Calculations on an O atom (bonded to 1 In, 1 Ga and 1 Zn; to 1 In, 1 Ga and 2 Zn without the defect; 3.70 Å from the defect) at interstitial H (charge -1; as H on metal; nearest metals Zn at 1.6 Å, Zn at 2.0 Å, In at 2.7 Å, Ga at 2.8 Å and Zn at 3.1 Å) in melt-quenched amorphous InGaZnO4 (quench rate 270 K/ps) with LAK on r2SCAN geometries (remark: such values missed their lab check; a learned potential made the glass; usually not the lowest form at this charge; includes a lasting rearrangement of the glass) yield a NQCC C_Q for ¹⁷O of 3.69 MHz.